Calculated properties

Calculations on an unsupported 1.77-nm-thick nanosheet with (001) faces, made of NbAs (space group I41md) (12 atomic layers thick, inequivalent surfaces, Nb-terminated top covered by an ordered nitrogen overlayer at 8.3 atoms nm⁻²) with r2SCAN meta-GGA (remark: this method missed its lab check on elements' work functions) yield an average work function of the top and bottom surfaces of 5.98 eV.
With a collision-limit estimate on PBE0-D3(BJ), we obtain for the gas-phase reaction [AlMe2(NEt2)]2 → 2 AlMe2(NEt2) (remark: not checked against measurements) a common logarithm of an upper bound on the high-pressure-limit rate constant in s⁻¹ at 200 °C of -3.3, a common logarithm of an upper bound on the high-pressure-limit rate constant in s⁻¹ at 300 °C of 0.9 and a common logarithm of an upper bound on the high-pressure-limit rate constant in s⁻¹ at 400 °C of 3.7.
With transition-state theory on optB88-vdW//r2SCAN+rVV10, we obtain for the reaction Ru(EtCp)2 → C14H17Ru* + H* (by C-H scission; Ru(EtCp)2 = bis(ethylcyclopentadienyl)ruthenium) at a full inhibitor layer of iodoethane (bound by EtI → C2H4* + I* + ½ H2; 2.5 per nm²), less one molecule per cell, on clean Ru(0001) surface (supercell area 1.57 nm², p_gas = 10 Pa) (remark: not checked against measurements; assumes that the H is carried off; with estimated vibrations) a common logarithm of the net per-site reaction rate in s⁻¹ at 150 °C, competition from other reactions ignored of 4.2, a common logarithm of the net per-site reaction rate in s⁻¹ at 250 °C, competition from other reactions ignored of 4.1 and a common logarithm of the net per-site reaction rate in s⁻¹ at 350 °C, competition from other reactions ignored of 4.1.
Calculations on [SnF3]⁻(aq) (trigonal-pyramidal geometry, singlet state) with ωB97M-V/SMD//B3LYP-D4 with 12 explicit outer waters yield a sum of IAO charges on the outer-shell water molecules of -0.34 e.
With RPBE on r2SCAN geometries, we obtain for Ni_{Zr} in ZrB2 (space group P6/mmm) (remark: not checked against measurements; may not be converged with the cell's size) a solution energy of Ni relative to bulk Ni and bulk Zr of 4.33 eV.
Calculations on the reaction B-O + NH3 → B-NH2 + H-O of one molecule with one B-O bond in BPSG (Si28B6P4O75 model, Si:B:P = 14:3:2) (local environment of one typical 1.35 Å bond: 3 O around the attacked B, 1 B and 1 Si around the departing O, with a 149° bond angle at the latter) with r2SCAN+rVV10 (remark: not checked against measurements; the glass is a bond-switching model; other bonds change too) yield a ΔE(free molecule + empty glass → pre-reaction complex) of -0.80 eV.
With RPBE, we obtain for diffusion of the pair of substitutional Si and a vacancy on Ti sites along the Σ5 (210)[001] symmetric tilt grain boundary in rock-salt TiN (remark: not checked against measurements; not relaxed in its magnetic state) a ΔE_m ([001]) of 3.03 eV, a lowest-direction migration energy relative to bulk of -0.28 eV and a migration barrier in the easiest direction minus the bulk's, plus the segregation energy of -1.38 eV.
Calculations on Si(OSiH3)3–OH + H2O (aqueous Si–O cleavage, SiO2 cluster model) (neat H₂O, associative path, 3 added explicit H₂O) with B3LYP-D4/C-PCM (remark: this method missed its lab check) yield a ΔG(lower → upper point) at T = 25 °C using the barrier-determining pair from ωB97M-V of 87.6 kJ mol⁻¹.